First-principles data

PBEsol+DMFT gives cubic perovskite FeCsF3 a largest long-lived d-shell local moment in the paramagnetic state of 3.925 μ_B and an instantaneous d-shell moment (maximum over sites) of 3.935 μ_B.
LDA predicts that a neutral Al-on-Pt antisite defect in Al6CuPt2 in Immm (calculated in a cell of 36 atoms) has an average DOS within approximately ±0.4 eV of the Fermi level of 0.361 states/eV per atom.